[r2SCAN+rVV10] melt-quenched amorphous Bi-Al-Te-O (cation ratio Bi:Al:Te = 13:8:79) (remark: a learned potential made the glass; this method failed its lab check; its conductivities tend to be low): Allen–Feldman thermal conductivity κ_AF at T = 100 K = 0.292 W/m·K, Allen–Feldman thermal conductivity κ_AF at T = 150 K = 0.373 W/m·K, Allen–Feldman thermal conductivity κ_AF at T = 200 K = 0.430 W/m·K, Allen–Feldman thermal conductivity κ_AF at T = 250 K = 0.472 W/m·K, Allen–Feldman thermal conductivity κ_AF at T = 400 K = 0.539 W/m·K, Allen–Feldman thermal conductivity κ_AF at T = 500 K = 0.561 W/m·K
[r2SCAN+rVV10] melt-quenched amorphous Se-Si-As-Te (23 at.% Si, 18 at.% As and 18 at.% Te, balance Se) (remark: a learned potential made the glass; this method failed its lab check; its conductivities tend to be low): Allen–Feldman thermal conductivity κ_AF at T = 600 K = 0.134 W/m·K
[r2SCAN+rVV10] amorphous Ge22Se66S7Te5 (remark: a learned potential made the glass; this method failed its lab check; its conductivities tend to be low): Allen–Feldman thermal conductivity κ_AF at T = 100 K = 0.120 W/m·K, Allen–Feldman thermal conductivity κ_AF at T = 150 K = 0.127 W/m·K, Allen–Feldman thermal conductivity κ_AF at T = 200 K = 0.130 W/m·K, Allen–Feldman thermal conductivity κ_AF at T = 250 K = 0.131 W/m·K, Allen–Feldman thermal conductivity κ_AF at T = 400 K = 0.133 W/m·K, Allen–Feldman thermal conductivity κ_AF at T = 500 K = 0.134 W/m·K
[r2SCAN+rVV10] amorphous Ta52Ga26Zn22 oxide (remark: a learned potential made the glass; this method failed its lab check; its conductivities tend to be low): Allen–Feldman thermal conductivity κ_AF at T = 600 K = 0.852 W/m·K
[r2SCAN+rVV10] amorphous Sn80Si12Zn8 oxide (remark: a learned potential made the glass; this method failed its lab check; its conductivities tend to be low): Allen–Feldman thermal conductivity κ_AF at T = 600 K = 0.843 W/m·K
[r2SCAN+rVV10] melt-quenched amorphous Te-Si-In (20 at.% Si and 12 at.% In, balance Te) (remark: a learned potential made the glass; this method failed its lab check; its conductivities tend to be low): Allen–Feldman thermal conductivity κ_AF at T = 600 K = 0.116 W/m·K
[r2SCAN+rVV10] melt-quenched amorphous SiN0.351 (ρ = 2.586 g/cm³) (remark: a learned potential made the glass; this method failed its lab check; its conductivities tend to be low): Allen–Feldman thermal conductivity κ_AF at T = 600 K = 0.926 W/m·K
[r2SCAN+rVV10] melt-quenched amorphous hafnium zirconium barium oxide (Hf0.59Zr0.35Ba0.06O1.94) (remark: a learned potential made the glass; this method failed its lab check; its conductivities tend to be low): Allen–Feldman thermal conductivity κ_AF at T = 600 K = 0.967 W/m·K
[r2SCAN+rVV10] amorphous Hf0.4Ta0.35La0.25Ox (remark: a learned potential made the glass; this method failed its lab check; its conductivities tend to be low): Allen–Feldman thermal conductivity κ_AF at T = 100 K = 0.387 W/m·K, Allen–Feldman thermal conductivity κ_AF at T = 150 K = 0.521 W/m·K, Allen–Feldman thermal conductivity κ_AF at T = 200 K = 0.622 W/m·K, Allen–Feldman thermal conductivity κ_AF at T = 250 K = 0.696 W/m·K, Allen–Feldman thermal conductivity κ_AF at T = 400 K = 0.816 W/m·K, Allen–Feldman thermal conductivity κ_AF at T = 500 K = 0.854 W/m·K
[r2SCAN+rVV10] amorphous Hf70Al30 oxynitride with 50% N (remark: a learned potential made the glass; this method failed its lab check; its conductivities tend to be low): Allen–Feldman thermal conductivity κ_AF at T = 600 K = 0.941 W/m·K
[r2SCAN+rVV10] melt-quenched amorphous Se-Sb-As (33 at.% Sb and 17 at.% As, balance Se) (remark: a learned potential made the glass; this method failed its lab check; its conductivities tend to be low): Allen–Feldman thermal conductivity κ_AF at T = 100 K = 0.152 W/m·K, Allen–Feldman thermal conductivity κ_AF at T = 150 K = 0.162 W/m·K, Allen–Feldman thermal conductivity κ_AF at T = 200 K = 0.166 W/m·K, Allen–Feldman thermal conductivity κ_AF at T = 250 K = 0.168 W/m·K, Allen–Feldman thermal conductivity κ_AF at T = 400 K = 0.170 W/m·K, Allen–Feldman thermal conductivity κ_AF at T = 500 K = 0.170 W/m·K
[r2SCAN+rVV10] melt-quenched amorphous Si0.291C0.709:H (14 at.% H, ρ = 2.290 g/cm³) (remark: a learned potential made the glass; this method failed its lab check; its conductivities tend to be low): Allen–Feldman thermal conductivity κ_AF at T = 600 K = 1.23 W/m·K
[r2SCAN+rVV10] melt-quenched amorphous B0.565C0.435:H (15 at.% H, ρ = 2.484 g/cm³) (remark: a learned potential made the glass; the glass is under strong stress; this method failed its lab check; its conductivities tend to be low): Allen–Feldman thermal conductivity κ_AF at T = 600 K = 2.33 W/m·K
[r2SCAN+rVV10] melt-quenched amorphous HZO (Hf:Zr = 83:17) (remark: a learned potential made the glass; this method failed its lab check; its conductivities tend to be low): Allen–Feldman thermal conductivity κ_AF at T = 600 K = 1.02 W/m·K
[r2SCAN+rVV10] melt-quenched amorphous Se-Ge-Si (34 at.% Ge and 31 at.% Si, balance Se) (remark: a learned potential made the glass; this method failed its lab check; its conductivities tend to be low): Allen–Feldman thermal conductivity κ_AF at T = 600 K = 0.247 W/m·K
[r2SCAN+rVV10] melt-quenched amorphous ITO (In:Sn = 60:40) (remark: a learned potential made the glass; this method failed its lab check; its conductivities tend to be low): Allen–Feldman thermal conductivity κ_AF at T = 600 K = 0.917 W/m·K
[r2SCAN+rVV10] melt-quenched amorphous Se-Ge-Te-Ag (26 at.% Ge, 22 at.% Te and 7 at.% Ag, balance Se) (remark: a learned potential made the glass; this method failed its lab check; its conductivities tend to be low): Allen–Feldman thermal conductivity κ_AF at T = 100 K = 0.135 W/m·K, Allen–Feldman thermal conductivity κ_AF at T = 150 K = 0.142 W/m·K, Allen–Feldman thermal conductivity κ_AF at T = 200 K = 0.145 W/m·K, Allen–Feldman thermal conductivity κ_AF at T = 250 K = 0.146 W/m·K, Allen–Feldman thermal conductivity κ_AF at T = 400 K = 0.148 W/m·K, Allen–Feldman thermal conductivity κ_AF at T = 500 K = 0.149 W/m·K
[r2SCAN+rVV10] melt-quenched amorphous silicon aluminum zirconium oxide (Si0.58Al0.3Zr0.12O1.85) (remark: a learned potential made the glass; this method failed its lab check; its conductivities tend to be low): Allen–Feldman thermal conductivity κ_AF at T = 600 K = 0.978 W/m·K
[r2SCAN+rVV10] melt-quenched amorphous calcium aluminum silicon oxide (Ca0.4Al0.37Si0.23O1.415) (remark: a learned potential made the glass; this method failed its lab check; its conductivities tend to be low): Allen–Feldman thermal conductivity κ_AF at T = 600 K = 1.09 W/m·K
[r2SCAN+rVV10] melt-quenched amorphous Se-As-Ge-P (18 at.% As, 16 at.% Ge and 7 at.% P, balance Se) (remark: a learned potential made the glass; this method failed its lab check; its conductivities tend to be low): Allen–Feldman thermal conductivity κ_AF at T = 600 K = 0.148 W/m·K
[r2SCAN+rVV10] melt-quenched amorphous GeSe4 (remark: a learned potential made the glass; this method failed its lab check; its conductivities tend to be low): Allen–Feldman thermal conductivity κ_AF at T = 100 K = 0.119 W/m·K, Allen–Feldman thermal conductivity κ_AF at T = 150 K = 0.126 W/m·K, Allen–Feldman thermal conductivity κ_AF at T = 200 K = 0.129 W/m·K, Allen–Feldman thermal conductivity κ_AF at T = 250 K = 0.131 W/m·K, Allen–Feldman thermal conductivity κ_AF at T = 400 K = 0.133 W/m·K, Allen–Feldman thermal conductivity κ_AF at T = 500 K = 0.134 W/m·K
[r2SCAN+rVV10] melt-quenched amorphous Te-Se-As-Sb (24 at.% Se, 22 at.% As and 22 at.% Sb, balance Te) (remark: a learned potential made the glass; this method failed its lab check; its conductivities tend to be low): Allen–Feldman thermal conductivity κ_AF at T = 100 K = 0.132 W/m·K, Allen–Feldman thermal conductivity κ_AF at T = 150 K = 0.137 W/m·K, Allen–Feldman thermal conductivity κ_AF at T = 200 K = 0.139 W/m·K, Allen–Feldman thermal conductivity κ_AF at T = 250 K = 0.140 W/m·K, Allen–Feldman thermal conductivity κ_AF at T = 400 K = 0.142 W/m·K, Allen–Feldman thermal conductivity κ_AF at T = 500 K = 0.142 W/m·K
[r2SCAN+rVV10] amorphous Zr46Sc22Hf18Al14 oxide (remark: a learned potential made the glass; this method failed its lab check; its conductivities tend to be low): Allen–Feldman thermal conductivity κ_AF at T = 100 K = 0.448 W/m·K, Allen–Feldman thermal conductivity κ_AF at T = 150 K = 0.655 W/m·K, Allen–Feldman thermal conductivity κ_AF at T = 200 K = 0.805 W/m·K, Allen–Feldman thermal conductivity κ_AF at T = 250 K = 0.911 W/m·K, Allen–Feldman thermal conductivity κ_AF at T = 400 K = 1.08 W/m·K, Allen–Feldman thermal conductivity κ_AF at T = 500 K = 1.13 W/m·K
[r2SCAN+rVV10] amorphous In94Zn6 oxide (remark: a learned potential made the glass; this method failed its lab check; its conductivities tend to be low): Allen–Feldman thermal conductivity κ_AF at T = 100 K = 0.457 W/m·K, Allen–Feldman thermal conductivity κ_AF at T = 150 K = 0.598 W/m·K, Allen–Feldman thermal conductivity κ_AF at T = 200 K = 0.695 W/m·K, Allen–Feldman thermal conductivity κ_AF at T = 250 K = 0.760 W/m·K, Allen–Feldman thermal conductivity κ_AF at T = 400 K = 0.857 W/m·K, Allen–Feldman thermal conductivity κ_AF at T = 500 K = 0.885 W/m·K
[r2SCAN+rVV10] amorphous Sb50Ga12Te38 (remark: a learned potential made the glass; this method failed its lab check; its conductivities tend to be low): Allen–Feldman thermal conductivity κ_AF at T = 600 K = 0.153 W/m·K
[r2SCAN+rVV10] melt-quenched amorphous SiC8.091 (ρ = 3.115 g/cm³) (remark: a learned potential made the glass; this method failed its lab check; its conductivities tend to be low): Allen–Feldman thermal conductivity κ_AF at T = 600 K = 2.46 W/m·K
[r2SCAN+rVV10] melt-quenched amorphous Hf-Si-O (cation ratio Hf:Si = 73:27) (remark: a learned potential made the glass; this method failed its lab check; its conductivities tend to be low): Allen–Feldman thermal conductivity κ_AF at T = 600 K = 0.823 W/m·K
[r2SCAN+rVV10] melt-quenched amorphous ZTO (Sn:Zn = 56:44) (remark: a learned potential made the glass; this method failed its lab check; its conductivities tend to be low): Allen–Feldman thermal conductivity κ_AF at T = 100 K = 0.455 W/m·K, Allen–Feldman thermal conductivity κ_AF at T = 150 K = 0.603 W/m·K, Allen–Feldman thermal conductivity κ_AF at T = 200 K = 0.705 W/m·K, Allen–Feldman thermal conductivity κ_AF at T = 250 K = 0.776 W/m·K, Allen–Feldman thermal conductivity κ_AF at T = 400 K = 0.885 W/m·K, Allen–Feldman thermal conductivity κ_AF at T = 500 K = 0.918 W/m·K
[r2SCAN+rVV10] melt-quenched amorphous HfAlON (21.8 at.% Hf, 16.4 at.% Al, 48.8 at.% O and 13 at.% N) (remark: a learned potential made the glass; this method failed its lab check; its conductivities tend to be low): Allen–Feldman thermal conductivity κ_AF at T = 600 K = 1.02 W/m·K
[r2SCAN+rVV10] melt-quenched amorphous Te-Sb (34 at.% Sb, balance Te) (remark: a learned potential made the glass; this method failed its lab check; its conductivities tend to be low): Allen–Feldman thermal conductivity κ_AF at T = 100 K = 0.159 W/m·K, Allen–Feldman thermal conductivity κ_AF at T = 150 K = 0.166 W/m·K, Allen–Feldman thermal conductivity κ_AF at T = 200 K = 0.169 W/m·K, Allen–Feldman thermal conductivity κ_AF at T = 250 K = 0.170 W/m·K, Allen–Feldman thermal conductivity κ_AF at T = 400 K = 0.172 W/m·K, Allen–Feldman thermal conductivity κ_AF at T = 500 K = 0.172 W/m·K
[r2SCAN+rVV10] melt-quenched amorphous lead bismuth barium tellurium oxide (Pb0.5Bi0.2Ba0.1Te0.2O1.3) (remark: a learned potential made the glass; this method failed its lab check; its conductivities tend to be low): Allen–Feldman thermal conductivity κ_AF at T = 100 K = 0.197 W/m·K, Allen–Feldman thermal conductivity κ_AF at T = 150 K = 0.239 W/m·K, Allen–Feldman thermal conductivity κ_AF at T = 200 K = 0.269 W/m·K, Allen–Feldman thermal conductivity κ_AF at T = 250 K = 0.289 W/m·K, Allen–Feldman thermal conductivity κ_AF at T = 400 K = 0.319 W/m·K, Allen–Feldman thermal conductivity κ_AF at T = 500 K = 0.328 W/m·K
[r2SCAN+rVV10] melt-quenched amorphous Si0.323B0.452N0.226:H (7 at.% H, ρ = 2.657 g/cm³) (remark: a learned potential made the glass; this method failed its lab check; its conductivities tend to be low): Allen–Feldman thermal conductivity κ_AF at T = 600 K = 1.27 W/m·K